Computed values

La3ZnAl2 in P4/mmm was studied in DFT (r2SCAN), where its wavelength at the reflectance minimum equals 620 nm and its reflectivity at the dip equals 56 %.

ZnIrNiHf in I-4m2 was studied in DFT (r2SCAN), where its wavelength at the reflectance minimum equals 420 nm and its reflectivity at the dip equals 43 %.

Al7Cu2Ba3 in R-3m was studied in DFT (r2SCAN), where its wavelength at the reflectance minimum equals 430 nm and its reflectivity at the dip equals 54 %.

AlCuPtNi in F-43m was studied in DFT (r2SCAN), where its wavelength at the reflectance minimum equals 600 nm and its reflectivity at the dip equals 52 %.

Ga2Gd in P6/mmm was studied in DFT (r2SCAN), where its wavelength at the reflectance minimum equals 560 nm and its reflectivity at the dip equals 42 %.

Within DFT (r2SCAN), GaZnY in P63/mmc is found to have a wavelength at the reflectance minimum of 440 nm and a reflectivity at the dip of 38 %.

Within DFT (r2SCAN), Ru5WV4 in P4/mmm is found to have a wavelength at the reflectance minimum of 600 nm and a reflectivity at the dip of 59 %.

Within DFT (r2SCAN), Ca6In5Sn in Cmmm is found to have a wavelength at the reflectance minimum of 480 nm and a reflectivity at the dip of 50 %.

Ga2Cu2PdNiZr2 in P-4m2 was studied in DFT (r2SCAN), where its wavelength at the reflectance minimum equals 550 nm and its reflectivity at the dip equals 42 %.

Ag2LaSi2 in P4/nmm was studied in DFT (r2SCAN), where its wavelength at the reflectance minimum equals 720 nm and its reflectivity at the dip equals 46 %.

Ti4Mn in I4/m was studied in DFT (r2SCAN), where its wavelength at the reflectance minimum equals 690 nm and its reflectivity at the dip equals 53 %.

SnZnZr4C2 in P-6m2 was studied in DFT (r2SCAN), where its wavelength at the reflectance minimum equals 450 nm and its reflectivity at the dip equals 40 %.